Calculated properties

HfPdGa (0001) (space group P-62c, hexagonal), terminated by Hf3Pd over Pd
functional: r2SCAN meta-GGA
work function Φ: 3.86 eV

α-quartz silicon(IV) oxide (space group P3221, trigonal), pair made of the Li interstitial and a Mg atom occupying a Si lattice site
functional: HSE06 hybrid DFT
remark: another spin is within 0.1 eV
net spin moment at charge +1: 2 μ_B

GaSb (gallium(III) antimonide), pair made of a Sb vacancy and a Zn atom occupying a Ga lattice site
functional: HSE06 hybrid DFT
remark: the host may rearrange around Zn_Ga–v_Sb(-2)
net spin moment at charge -2: 0 μ_B

orthorhombic TiNiSi (space group Pnma, orthorhombic), dilute solid solution of zinc
functional: r2SCAN meta-GGA
remark: it replaces Si; with a chemical potential of -1.8 eV for the replaced atom
E_sol relative to the pure solute element: 0.39 eV

MoSeS (molybdenum sulfoselenide) (space group P-6m2, hexagonal), neutral S vacancy, S-rich
functional: r2SCAN+rVV10
unrelaxed defect formation energy: 3.49 eV
ΔM_tot: 0.0 μ_B

La4As3 (space group I-43d), (100) surface, ending in As over 2 La
functional: r2SCAN+rVV10
work function Φ: 2.94 eV

LaSe2 (lanthanum diselenide) (space group P4/nmm, tetragonal), (111) slab, terminated by La over Se
functional: r2SCAN+rVV10
outward relaxation of surface La atoms relative to the slab center: -0.20 Å

HfZrO4 (space group Pc), Sr on Hf's site next to Ti on Hf's site, an ordered alloy
functional: r2SCAN meta-GGA
remark: the host may rearrange around Sr_Hf–Ti_Hf(0)
binding energy ((Sr_Hf-Ti_Hf)^0 formed from Sr_Hf^0 + Ti_Hf^0, isolated defects minus complex): 0.68 eV

stibnite antimony(III) sulfide (space group Pnma, orthorhombic), Sb vacancy, site 4c at 0.03 0.25 0.17, in the growth that favours it most
functional: r2SCAN+rVV10 with HSE06 band edges
remark: further charges may be stable
formation energy for EF in the middle of the band gap: 0.41 eV

Rb2WBr6 (001) (space group C2/m, monoclinic), terminated by RbBr3 over W, from the bulk band edges
functional: r2SCAN+U+rVV10
ionization energy: 6.03 eV

Zr4GaSi (100) (space group I422, tetragonal), terminated by a half-occupied layer of GaSi over 2 Zr
functional: r2SCAN meta-GGA
outward relaxation of surface Ga atoms relative to the slab center: -0.11 Å
outward relaxation of surface Si atoms relative to the slab center: -0.15 Å

BaSn2O2(OH)2 (space group P21/m, monoclinic), O vacancy, site 4f at 0.15 0.5 0.72, in equilibrium with the phases into which the crystal would decompose
functional: r2SCAN+rVV10 with HSE06 band edges
remark: further charges may be stable
formation energy for EF in the middle of the band gap: 1.43 eV

Sn2O(SO4) (ditin(II) oxide sulfate) (space group P-421c, tetragonal), In atom occupying a Sn lattice site, site 8e at 0.02 0.29 0.76
functional: r2SCAN with HSE06 band edges
transition level (3+/1+) above Ev: 0.95 eV
transition level (3+/1+) below Ec: 3.64 eV
transition level (1+/1-) above Ev: 1.86 eV
transition level (1+/1-) below Ec: 2.74 eV

Ca5MoN5 (space group Pbcm), (010) surface, ending in N over N and 2 Ca
functional: r2SCAN meta-GGA
E_surf: 0.89 J m⁻²

RuP2O7 (011) (space group P-1, triclinic), terminated by a half-occupied layer of O over P, a half-occupied layer of O and 2 O, from the bulk band edges
functional: HSE06 hybrid DFT
ionization energy: 9.50 eV

CoIr4 (101) (space group I4/m, tetragonal), terminated by a half-occupied layer of Co over Ir
functional: r2SCAN meta-GGA
mean tensile surface stress (τ11 + τ22)/2: 1.9 N/m

V5MoFe2 (001) (space group I4/mmm, tetragonal), terminated by 4 V over VMoFe2
functional: r2SCAN meta-GGA
work function Φ: 3.62 eV

CuP15 (1-10) (space group P-1, triclinic), terminated by 2 P over P, from the bulk band edges
functional: HSE06 hybrid DFT
E_vac − E_CBM: 3.77 eV

Cu2CdSiSe4 (space group Pmn21), Cu vacancy
functional: DD-RSH-CAM
acceptor level (0/1-) above Ev: 0.07 eV
acceptor level (0/1-) below Ec: 2.06 eV

Sn(PF6)F (space group P1, triclinic), F vacancy, site 1a at 0.54 0.92 0.87, in the growth that favours it most
functional: r2SCAN+rVV10 with HSE06 band edges
remark: further charges may be stable
formation energy for EF in the middle of the band gap: 0.74 eV

Zn2.667Ni0.333V2O8 (space group Cmce, orthorhombic), disordered solid solution
functional: r2SCAN+U
enthalpy of mixing: 0.2 meV/atom
Ω (regular solution model): 0.010 eV per shared site
total spin moment per atom: 0.00 μB/atom
mass per unit volume: 4.91 g/cm³
(V − V_Vegard)/V_Vegard: 0.0 %

GaN (gallium mononitride), pair made of a N vacancy and a P atom occupying a N lattice site
functional: r2SCAN meta-GGA
ΔE relative to the closest pair (lowest found, q = +3, d = 4.5 Å): 0.29 eV

Pt (platinum), dilute solid solution of tantalum
functional: r2SCAN meta-GGA
remark: it replaces Pt
E_sol relative to the pure solute element: -3.76 eV
solution energy at the solubility limit: 0.24 eV
volume difference relative to the pure host: 1.5 Å³ per solute atom
vacancy–solute binding energy at the most strongly binding neighbor site: -0.13 eV

CrVO4-type vanadium(III) orthophosphate (112) (space group Cmcm, orthorhombic), terminated by O over O, from the bulk band edges
functional: r2SCAN+U
E_vac − E_CBM: 5.07 eV

C2H10As2N2O4 (space group C2/c, monoclinic), H vacancy, site 8f at 0.15 0.19 0.95, in equilibrium with the phases into which the crystal would decompose
functional: r2SCAN+rVV10 with HSE06 band edges
formation energy for EF in the middle of the band gap: 0.89 eV

Cu2GaAlSe2S2 (space group C2, monoclinic)
functional: r2SCAN with HSE06 band edges
p-type pinning level above the valence band edge: -0.17 eV
n-type Fermi-level limit below the conduction band edge: 0.90 eV

Ca3SbBO3 (space group P63/mmc, hexagonal), antisite Sb on the O sublattice
functional: HSE06 hybrid DFT
remark: further charges may be stable
triple donor level (3+/2+) above Ev: 0.14 eV
triple donor level (3+/2+) below Ec: 2.75 eV
double donor level (2+/1+) above Ev: 0.47 eV
double donor level (2+/1+) below Ec: 2.42 eV
transition level (1+/1-) above Ev: 2.12 eV
transition level (1+/1-) below Ec: 0.78 eV

NiAs-type titanium(II) selenide (10-11), terminated by a half-occupied layer of Ti over Se
functional: r2SCAN meta-GGA
work function Φ: 3.14 eV

TiSnO3 (space group P21/m, monoclinic), In atom occupying a Sn lattice site
functional: DD-RSH-CAM
donor level (1+/0) above Ev: 1.59 eV
donor level (1+/0) below Ec: 2.12 eV
acceptor level (0/1-) above Ev: 1.62 eV
acceptor level (0/1-) below Ec: 2.09 eV

CdZnSe2 (space group P-4m2), Se on Cd's site, in the growth that favours it most
functional: r2SCAN+rVV10 with HSE06 band edges
remark: further charges may be stable
formation energy for EF in the middle of the band gap: 1.47 eV

beta-gallia (space group C2/m, monoclinic), O vacancy, site 4i at 0.16 0 0.61
functional: DD-RSH-CAM
remark: further charges may be stable
transition level (2+/0) above Ev: 4.14 eV
transition level (2+/0) below Ec: 1.59 eV

Sr3Ta6Si4O26 (space group P-62m), Al on Si's site
functional: r2SCAN with HSE06 band edges
remark: further charges may be stable
unpaired-spin count for q = 0: 1
unpaired-spin count for q = -1: 0.00